Simulation summary

Q: What does r2SCAN+rVV10//rev-vdW-DF2 give for ZrBr$_4$ (No. 13) (remark: has imaginary modes; on a k-mesh that can miss the band edges)?
A: The computed VBM–CBM gap is 3.13 eV.

Q: What does HSE06 on r2SCAN+rVV10 geometries give for oxygen-deficient, strontium-doped ZrO$_2$ in the tetragonal P42/nmc structure (compensating vacancies on 3.12% of O sites, dopants on 6.25% of cation sites and filling one by one the adjacent cation layers stacked along b of the polar cell) (stress-free, Zr30Sr2O62 cell) (remark: not checked against measurements)?
A: The computed VBM–CBM gap (counting any defect levels) is 5.27 eV.

Q: What does HSE06 on r2SCAN+rVV10 geometries give for La-doped wurtzite Ga$_{0.75}$Sc$_{0.25}$N with La on 16.7% of cation sites (stress-free, one quasi-random Ga28Sc12La8N48 cell, lowest unconstrained path found for polarization reversal in 48 formula units)?
A: The computed VBM–CBM gap (at the transition state) is 2.62 eV.

Q: What does HSE06 on r2SCAN+rVV10 geometries give for antipolar orthorhombic (Pbca) Hf0.5Zr0.5O2 with Y on 3.12% of the cation sites, Sc on 3.12% of the cation sites and compensating vacancies on 1.56% of the O sites (stress-free, one quasi-random Hf15Zr15YScO63 cell) (remark: not checked against measurements)?
A: The computed VBM–CBM gap (counting any defect levels) is 5.14 eV.

Task: estimate the r2SCAN+rVV10 result for Ti-substituted Pca2₁ Hf$_{0.5}$Zr$_{0.5}$O$_2$, 3.12% of cation sites (stress-free, one quasi-random Zr16Hf15TiO64 cell) (remark: not checked against measurements).
Answer: computed VBM–CBM gap (counting any defect levels) 3.41 eV

Task: estimate the HSE06 on r2SCAN+rVV10 geometries result for tetragonal (P42/nmc) HfO2 with Al on 12.5% of the cation sites and compensating vacancies on 3.12% of the O sites (clamped to the polar phase's (001) plane at -2% biaxial strain, in its own lowest orientation, one quasi-random Hf28Al4O62 cell) (remark: not checked against measurements; the tetragonal cell is distorted, and is tetragonal only on average).
Answer: computed VBM–CBM gap (counting any defect levels) 5.88 eV

Task: estimate the HSE06 on r2SCAN+rVV10 geometries result for Pca2₁ Hf$_{0.5}$Zr$_{0.5}$O$_2$ with 6.25% Y on cation sites, compensated by vacancies on 1.56% of O sites ((111) film at +3% biaxial strain, one quasi-random Hf15Zr15Y2O63 cell, uniform polarization reversal through the tetragonal structure) (remark: the tetragonal structure is distorted).
Answer: computed VBM–CBM gap (at the transition state) 5.16 eV

Task: estimate the HSE06 on r2SCAN+rVV10 geometries result for polar orthorhombic ZrO$_2$ whose cation sites are 3.12% Gd and 3.12% Ga, with 1.56% of the O sites vacant to compensate (stress-free, one quasi-random Zr30GdGaO63 cell, uniform polarization reversal through the tetragonal structure) (remark: 4f levels left out).
Answer: computed VBM–CBM gap (at the transition state) 5.33 eV